Calculated properties

Within CCSD(T)//PBE0-D3(BJ), the gas-phase reaction SiMe3(NHSiMe3) + NH3 → SiMe2(NH2)(NHSiMe3) + CH4 is found to have a ΔH_rxn at 298 K of -67.5 kJ/mol. Within PBEsol (partly with r²SCAN force constants) + T-matrix and Boltzmann transport, the point defect F_i in gallium monoarsenide (-1 charge state, 1 × 10²⁰ defects per cm³, excluding phonon scattering by free carriers) (remark: the same calculation in r2SCAN missed its lab check on dopants that give free carriers; the defect's scattering is probably a little low) is found to have a relative lowering of the 300 K lattice thermal conductivity of 40 % and an added lattice thermal resistivity Δ(1/κL) at room temperature of 19 m K/kW. SiF3–OSi(OH)3 + H2O (aqueous Si–O cleavage assisted by NH3, SiO2 cluster model) (associative pathway, 3 additional explicit waters, etchant concentration 1 mol/L) was studied in r²SCAN-D4/SMD//B3LYP-D4 (remark: this method missed its lab check), where its Gibbs free energy change for forming the third intermediate (adduct) from the isolated reactants at 25 °C equals -28.7 kJ/mol, its ΔG(isolated reactants → TS4 with 3 H transfers) at 25 °C equals -2.8 kJ/mol, its ΔG(separated reactants → adduct Int4) at 25 °C equals -5.0 kJ/mol, its Gibbs free energy of the fifth transition state (Si–O bond cleavage) relative to the separated reactants at 25 °C equals 4.0 kJ/mol and its Gibbs energy ΔG of the post-reactive complex relative to the reactants at infinite separation (25 °C) equals -48.6 kJ/mol. The etch step (*O)2SiF2 + MeOH(g) → (*O)SiF2(OCH3) + *OH (MeOH breaking the Si-O back bond; once the site has reacted with 1 HF) on α-cristobalite SiO2(101) surface with 4.9 single silanols/nm² (cell area 1.63 nm²) was studied in HSE06-D3(BJ)//r²SCAN+rVV10 with a ωB97M-V cluster correction (remark: not checked against measurements), where its reactant adsorption energy (negative if bound) equals -0.78 eV and its energy change on forming the product from the separated reactants equals -0.09 eV. Within harmonic transition-state theory on RPBE//rev-vdW-DF2, the reaction (Cp)* → CHCHCHCHCH* on Si-terminated hexagonal MoSi2(10-11) is found to have a log10 of the forward rate constant in s⁻¹ at 200 °C of -2.0, a log10 of the forward rate constant in s⁻¹ at 300 °C of 0.4, a log10 of the forward rate constant in s⁻¹ at 400 °C of 2.1 and a log10 of the reverse rate coefficient in s⁻¹ at 300 °C of -1.3. Ga–O bond cleavage in Ga(OH)2(H2O)-OGa(OH)2(H2O) (a cluster model of Ga2O3) by OH⁻ in aqueous solution (1 M etchant, +3 explicit H2O, hydrolytic cleavage) was studied in ωB97M-V/SMD//B3LYP-D4 (remark: this method missed its lab check; includes the metal's uptake of water; the metal may hold too few waters; forms with a further bridge, which can be much lower, were left out), where its electronic energy of the pre-reaction complex with respect to the separated reactants equals -149.9 kJ/mol, its electronic barrier to Ga–O bond scission measured from the separated reactants equals -121.4 kJ/mol and its electronic energy change from the isolated reactants to the product complex equals -130.6 kJ/mol. a substitutional chlorine impurity (Cl_O) in amorphous InGaZnO4 prepared by melt quenching at 270 K/ps (O site, d(O–Zn) = 1.89, 1.95, 2.10 Å and d(O–In) = 2.17 Å in the defect-free cell) was studied in HSE06 (relaxed in HSE06) (remark: a learned potential made the glass; not checked against measurements; one site in one model; includes a lasting rearrangement of the glass), where its trap depth Ec − Et (1−/1+) equals -0.31 eV. The etch step *MoOF3 + *F → MoOF4(g) (the Mo is an adatom, and takes F from the terrace) on Mo(110) with a terrace F coverage of 8.0 nm⁻² (1.12 nm² supercell) was studied in rev-vdW-DF2//r²SCAN+rVV10 (remark: not checked against measurements; a higher saddle may lie on the way; the reference surface isn't in its lowest form), where its activation barrier equals 0.82 eV, its Ea,rev (from the adsorbed products) equals 0.49 eV and its maximum energy climb along the path through desorption, from any state to a later one equals 3.25 eV. Within HSE06 on r²SCAN+rVV10 geometries, the 180-degree domain wall lying in (010) in ferroelectric Pca21 ZrO2 (tetragonal pattern retained, polar layers in registry, -2% biaxial strain perpendicular to the polar axis) (remark: not checked against measurements) is found to have a theoretical band gap (of a single domain, on the supercell's k-mesh) of 5.5 eV, a theoretical band gap (with the walls, on the supercell's k-mesh) of 5.5 eV, a ΔE_VBM relative to a single domain of 0.08 eV and a conduction band edge relative to a single domain's of 0.04 eV. Within LAK on r²SCAN geometries, an O atom (bonded to 1 Ga and 2 Zn; 3.34 Å from the defect) at an O vacancy holding two H (charge +2; as one H on metal and a hydroxyl; the missing O was bonded to 2 In and 2 Zn; nearest metals In at 2.0 Å, Zn at 2.5 Å, In at 2.8 Å, Zn at 3.1 Å and Zn at 3.5 Å) in amorphous In-Ga-Zn oxide (In:Ga:Zn = 1:1:2) (remark: such values missed their lab check; a learned potential made the glass) is found to have a C_Q(¹⁷O) of 4.54 MHz. Within LC-ωPBE-D3(BJ)/SMD//B3LYP-D4, the aqueous cleavage of the Si-C bond of Si(CH2SiH3)(OH)2-CH2SiH3 (a cluster model of SiC or SiCO) by HF (3 further explicit waters, etchant at 1 mol/L, dissociative path) (remark: this method missed its lab check) is found to have a largest free energy barrier at 25 °C measured from the reactants or any preceding minimum of 147.6 kJ/mol and a log₁₀(k_TST/s⁻¹) per bond (25 °C, [etchant] = 1 M) of -13.1. the reaction H2O* → OH* + H* on Ru(10-15) was studied in optB88-vdW//rev-vdW-DF2 (remark: not checked against measurements), where its energy change of the surface reaction, each species adsorbed on its own equals -0.84 eV. a free-standing (001) film of 6 cation layers cut from polar orthorhombic (Pca21) Hf0.5Zr0.5O2 (polar axis c, Hf and Zr in alternate planes, with 2 × (F⁻ added on the positive face and O replaced by F on the negative face) per 26 Å² cell, faces named by its polarization as cut) was studied in r²SCAN+rVV10 (remark: not checked against measurements; the film left that phase as it relaxed, and what it became depends on the search), where its distance between cation planes 1 and 2, counting from the positively polarised side equals 2.592 Å, its distance between cation planes 2 and 3, counting from the positively polarised side equals 2.599 Å, its distance between cation planes 3 and 4, counting from the positively polarised side equals 2.608 Å, its distance between cation planes 4 and 5, counting from the positively polarised side equals 2.598 Å and its distance between cation planes 5 and 6, counting from the positively polarised side equals 2.592 Å. Within ωB97M-V/SMD//B3LYP-D4, the aqueous cleavage of the In-As bond of InCl2(H2O)-AsH2 (a cluster model of InAs) by H3PO4 (3 further explicit waters, etchant at 1 mol/L, a path on which the metal first binds the new group) (remark: this method missed its lab check; includes the metal's uptake of water; the metal may hold too few waters) is found to have an electronic energy of the pre-reaction complex with respect to the separated reactants of -53.6 kJ/mol, a relative electronic energy of TS1 (In–O bond forming, separated reactants = 0) of -44.5 kJ/mol, an electronic energy of the first intermediate (bond intact, new non-water ligand on the metal) relative to the separated reactants of -59.3 kJ/mol, an electronic energy of the second transition state (hydrogen transfer) with respect to the isolated reactants of 0.1 kJ/mol, an Eel(INT2) − Eel(separated reactants) with the bond intact and a new non-H2O ligand on the metal of -62.7 kJ/mol and an electronic energy of the third transition state (In–As bond breaking) with respect to the separated reactants of -36.3 kJ/mol. The reaction O-[C3H9Si]* + Mo(NtBu)2(NMe2)2 → O-Mo(NtBu)2(NMe2)* + [C3H9Si]NMe2 (Mo(NtBu)2(NMe2)2 = bis(tert-butylimido)bis(dimethylamido)molybdenum) at a full inhibitor layer of (dimethylamino)trimethylsilane (bound by SiMe3(NMe2) + H* → SiC3H9* + C2H7N; 2.7 per nm²) on amorphous Al2O3 surface with an OH density of 7.2 nm⁻² (1.11 nm² supercell, gas pressure 10 Pa) was studied in transition-state theory on ωB97M-V//r²SCAN+rVV10 (remark: not checked against measurements; one patch of a glass that a learned potential made; the slab has a lower form; with estimated vibrations), where its log10(k_−1/s⁻¹) for the reverse step at 250 °C equals 3.3 and its log10 of the reaction probability at 250 °C equals -20.9. Within rev-vdW-DF2, the (110) facet of IrAl, Al/Ir-terminated, with adsorbed NH3 (supercell area of 1.02 nm²) (remark: lies above a mixture of thinner and denser layers in rev-vdW-DF2) is found to have an eΦ at an adsorbate coverage of 6.8 per nm² of 2.63 eV and a Bader net charge per adsorbed species (mean) at 6.8/nm² of -0.04 e. the short-circuited Pt/PbTiO3/Pt heterostructure (tetragonal P4mm film, all layers (001)-oriented) (17 cation planes thick, ending in PbO, fcc Pt strained to fit the film, abrupt single-domain model, with La in place of all the outermost cations at its top interface, polarized away from the top interface, planes counted from the interface that the polarization points away from) was studied in r²SCAN+rVV10 (remark: not checked against measurements), where its electronic density of states D(EF) in cation layer 7 equals 1.8e-05 per eV per cation, its electronic density of states D(EF) in cation layer 8 equals 4.3e-06 per eV per cation, its electronic density of states D(EF) in cation layer 9 equals 5.8e-06 per eV per cation, its electronic density of states D(EF) in cation layer 10 equals 2.7e-06 per eV per cation, its electronic density of states D(EF) in cation layer 11 equals 3.1e-05 per eV per cation and its electronic density of states D(EF) in cation layer 12 equals 4.6e-05 per eV per cation. Within harmonic transition-state theory on RPBE//rev-vdW-DF2, the reaction Ta(CH3)3Cl2* + AlH2* → Ta(CH3)3Cl* + AlH2Cl* on Al-terminated Al3Ta(110) (remark: an adsorbed state has a lower form, perhaps behind a barrier; the path may rise further; only an estimate, as no saddle converged) is found to have a log10(kf/s⁻¹) at 200 °C, per site at unit coverages of 6.7, a log10(kf/s⁻¹) at 300 °C, per site at unit coverages of 7.4 and a log10(kf/s⁻¹) at 400 °C, per site at unit coverages of 7.9. Within RPBE on r²SCAN+rVV10 geometries, a shorted capacitor of tetragonal (P4mm) PbTiO3 (001) between RuO2-ended SrRuO3(001) electrodes (17 cation planes thick, ending in PbO, cubic perovskite SrRuO3 strained to fit the film, abrupt single-domain model, with Sr in place of all the outermost cations at its top interface, at the top electrode) (remark: the same calculation in r2SCAN+rVV10 missed its lab check; carriers spilled into the film in r2SCAN+rVV10, so barriers and fields reflect a pinned band edge, not the interface; sensitive to spin; a band edge is near the Fermi level in r2SCAN+rVV10, so carriers may spill into the film; includes any change in the interface's bonding) is found to have a change in electron Schottky barrier height on polarization reversal (P away from minus toward the electrode) of 1.69 eV. the gas-phase ion-pair process e⁻ + SnH(NH2) → SnH⁺ + NH2⁻ + e⁻ was studied in B2GP-PLYP-D3(BJ)//ωB97X-D3(BJ) (remark: not checked against measurements), where its thermochemical threshold at 0 K equals 9.81 eV. the gas-phase ion-pair formation e⁻ + RuH2(CO)3 → RuH(CO)3⁺ + H⁻ + e⁻ was studied in r²SCAN-D4//ωB97X-D3(BJ) (remark: not checked against measurements), where its thermochemical threshold at 0 K equals 9.66 eV. Ge on Si's site next to N on Si's site in diamond cubic Si (Fd-3m) (charge 0, spin 1/2, about C3v symmetry, nucleus: Si with 4 Si at 2.35 to 2.36 Å, 5.86 Å from the atom with the most spin, mean of 3 alike) was studied in r²SCAN on HSE06 geometries (remark: sensitive to the k-mesh; the isotropic part lacks core polarization), where its ²⁹Si a_iso equals -20.3 MHz and its axial component b of the ²⁹Si hyperfine tensor (A∥ = a + 2b) equals -2.15 MHz. A Ga atom (neighbours O at 1.81, 1.84 and 1.85 Å; H at 1.59 Å; nearest metal Ga at 3.06 Å; 1.59 Å from the defect) at an O vacancy holding one H (charge 0; as H on metal; the missing O was bonded to 3 Ga and 1 Zn; nearest metals Ga at 1.6 Å, Ga at 1.9 Å, Ga at 2.3 Å, Zn at 2.7 Å and Ga at 3.4 Å) in amorphous oxide of Ga and Zn in the atomic ratio 5:1 was studied in LAK on r²SCAN geometries (remark: not checked against measurements; a learned potential made the glass; the isotropic part lacks core polarization; this form is never the stable one in HSE06), where its isotropic hyperfine parameter for ⁶⁹Ga equals 481 MHz, its gallium-69 principal hyperfine value of least magnitude equals 459 MHz, its principal ⁶⁹Ga hyperfine coupling constant of intermediate magnitude equals 459 MHz and its largest-magnitude principal component of the gallium-69 hyperfine interaction equals 525 MHz. RP-structured Sr2TiO4 ((001) film at +2% biaxial strain, space group Fmm2, the ideal Ruddlesden-Popper cell's axes a ≤ b) was studied in DFT-PBEsol (remark: not checked against measurements; functionals disagree on whether it's polar), where its average polar displacement of Ti along a equals 0.044 Å, its mean polar displacement Δ_Ti along b equals 0.044 Å and its mean Ti polar displacement along the c axis equals 0.000 Å. Within DFT-r2SCAN, wurtzite AlN with Mg on 25% of the cation sites and Si on 25% of the cation sites (stress-free, one quasi-random Al24Mg12Si12N48 cell, single domain) (remark: not checked against measurements) is found to have a 33 component of the piezoelectric stress tensor e of 1.42 C m⁻², a 31 component of the piezoelectric stress tensor e of -0.53 C m⁻², a 15 component of the piezoelectric stress tensor e of -0.26 C m⁻² and an e31,eff of a substrate-clamped thin film of -0.97 C m⁻². Within CCSD(T)//ωB97X-D3(BJ), gaseous OsS (name: osmium monosulfide) (remark: not checked against measurements) is found to have a vertical ionisation energy (VIE) of 8.32 eV. The point defect Fe_Ti in anatase (titanium(IV) oxide) (charge 0, spin 2, about D2d symmetry, nucleus: Ti with 6 O at 1.88 to 2.01 Å, 3.04 Å from the atom with the most spin, mean of 4 alike) was studied in r²SCAN on HSE06 geometries (remark: hardly checked against measurements for such a metal; in a test radical the isotropic part was over 25% off the all-electron value), where its ⁴⁷Ti isotropic hyperfine coupling constant equals -0.88 MHz and its dipolar hyperfine constant T for ⁴⁷Ti (A∥ = a_iso + 2T) equals -0.23 MHz. solid Zr(mmp)2(OtBu)2 (molecular crystal, space group P212121, 4 formula units per primitive cell, an ordered model of a disordered crystal) was studied in rev-vdW-DF2 (remark: this method missed its lab check on differences between like compounds; this functional's sublimation energies depend on the pseudopotentials), where its electronic sublimation energy (no vibrational corrections) equals 130.5 kJ/mol, its enthalpy of sublimation at 298 K, estimated as the static sublimation energy minus 2RT equals 125.5 kJ/mol, its cohesive energy of the crystal relative to unrelaxed molecules equals 139.9 kJ/mol and its intramolecular energy change on going from the crystal conformation to the relaxed gas-phase conformation equals -9.4 kJ/mol. The B_Si–Va_Si center in zincblende Si0.5Ge0.5 (an ordered alloy, charge 0, spin 1/2, about Cs symmetry, nucleus: Si with 4 Ge at 2.39 to 2.44 Å, 5.91 Å from the atom with the most spin, mean of 2 alike) was studied in r²SCAN on HSE06 geometries, where its Voronoi spin population of the atom equals 0.033 electrons. Within DFT-r2SCAN, NaCl-type GaN with 25% Mg and 25% Hf substitution on the cation sublattice (cell and ions relaxed to zero stress, single Ga24Mg12Hf12N48 SQS cell) (remark: not checked against measurements) is found to have an a-axis length of 4.358 Å. Tricarbonyl(2,3-dimethylbutadiene)ruthenium adsorbed on amorphous MoO3 surface bearing 4.1 OH groups per square nanometer, a model of the native oxide on Mo metal (1.46 nm² supercell, gas pressure 10 Pa) was studied in transition-state theory on r²SCAN+rVV10 (remark: not checked against measurements; an electron probably moves on adsorption; one patch of a glass that a learned potential made), where its common logarithm of the fraction of sites occupied by the intact molecule at equilibrium at 250 °C, disregarding reactions equals -6.2. Within DFT-r2SCAN, a Zn atom (bonded to 4 O; 3.37 Å from the defect) at interstitial H (charge -1; as a hydroxyl; nearest metals Ga at 2.4 Å, Ga at 2.5 Å, In at 2.6 Å, Zn at 3.0 Å and In at 3.1 Å) in amorphous InGaZnO_x (In/Ga/Zn molar ratio 5/1/3) (remark: such values missed their lab check; a learned potential made the glass; it may ionize in a larger cell; metals trap two of the electrons, and in HSE06 such forms are almost never as stable as charge +1; includes a lasting rearrangement of the glass) is found to have a ⁶⁷Zn quadrupole coupling constant (C_Q) of 15.0 MHz and an EFG tensor asymmetry of 0.82.